Calculated properties

When C on Ge's site next to interstitial O in diamond-cubic Ge (Fd-3m) (at the measured lattice, charge 0, Cs symmetry) is calculated with RPBE, the average O–Ge bond length (2 bonds of the defect O, 64-site supercell, single k-point) is 1.792 Å and the average C–Ge bond length (4 bonds of the defect C, 64-site supercell, single k-point) is 2.079 Å.